Calculated properties

formula & space group & system & method & remark & formation energy [eV] \\
\hline
Ag1 Ca1 S3 Y1 & P2$_1$/m & Ca$_\text{Y}^{0}$ center, 24-atom cell, from the pure elements & HSE06 hybrid DFT & doubtful: it includes the strain energy of another functional's geometry & 2.32 \\
Na2SnF6 & P-31m & neutral Sn-on-Na antisite, 27-atom cell, from the pure elements & DFT (PBEsol) & - & 4.22 \\